[PBEsol] FePdCu2 [P4mm], -1% uniaxial strain along [100]: volume = 12.2 Å³ per atom